According to r2SCAN+rVV10, H2 adsorbed on hydroxylated bixbyite Y2O3(111), with 3.1 bridging OH per nm² (coverage 0.52 per nm², intact) has a minimum H-Y distance between adsorbate H and surface Y of 2.66 Å and a largest change in d(H–H) from the free to the adsorbed molecule of 0.009 Å.